DFT results

compound; system; functional; remark; dissociation energy at 0 K [eV]
the gas-phase dissociation CoCl2(NH3) → CoCl2 + NH3; -; B2GP-PLYP-D3(BJ)//ωB97X-D3(BJ); not checked against measurements; 1.10
gas-phase dissociation MoCp(CO)3 → MoCp(CO)2 + CO; -; PBE0-D3(BJ)//ωB97X-D3(BJ); not checked against measurements; 2.20
the gas-phase dissociation RuClBr → RuBr + Cl; -; CCSD(T)//ωB97X-D3(BJ); not checked against measurements; 3.95
the gas-phase dissociation TeH → Te + H; -; ωB97M-V//ωB97X-D3(BJ); not checked against measurements; 2.74
dissociation of gaseous AlF into Al and F atoms; -; r2SCAN-D4//ωB97X-D3(BJ); not checked against measurements; 6.82
the gas-phase dissociation Si(GeH3)Cl3 → Si(GeH3)Cl2 + Cl; -; r2SCAN-D4//ωB97X-D3(BJ); not checked against measurements; 4.48
gas-phase dissociation InMe2(NH2) → InMe2 + NH2; -; ωB97M-V//ωB97X-D3(BJ); not checked against measurements; 3.30
gas-phase dissociation Ti(vinyl)4 → Ti(vinyl)3 + C2H3; -; B2GP-PLYP-D3(BJ)//ωB97X-D3(BJ); not checked against measurements; 2.84
the gas-phase dissociation InMe2(NSi2H6) → InMe(NSi2H6) + CH3; -; B2GP-PLYP-D3(BJ)//ωB97X-D3(BJ); not checked against measurements; 2.64
CHF2CFCF3 + H channel of gas-phase CF3CHFCHF2 dissociation; parent molecule: 1,1,1,2,3,3-hexafluoropropane; r2SCAN-D4//ωB97X-D3(BJ); not checked against measurements; 4.05
dissociation of gaseous Cu(PF3) into Cu and PF3; -; PBE0-D3(BJ)//ωB97X-D3(BJ); not checked against measurements; 0.33
COF2 + H channel of gas-phase CHF2O dissociation; parent molecule: difluoromethoxy radical; PBE0-D3(BJ)//ωB97X-D3(BJ); not checked against measurements; 0.25
GeH2(NCO) + H channel of gas-phase GeH3(NCO) dissociation; -; B2GP-PLYP-D3(BJ)//ωB97X-D3(BJ); not checked against measurements; 3.47
TaS + S channel of gas-phase TaS2 dissociation; -; r2SCAN-D4//ωB97X-D3(BJ); "not checked against measurements; a ground state's spin is unsure"; 5.72
gas-phase dissociation TiCpH3 → TiCpH2 + H; -; CCSD(T)//ωB97X-D3(BJ); "not checked against measurements; some of this molecule's thresholds have a large triples correction"; 2.48
dissociation of gaseous SnCl2(OH2) into SnCl2 and H2O; -; r2SCAN-D4//ωB97X-D3(BJ); not checked against measurements; 0.68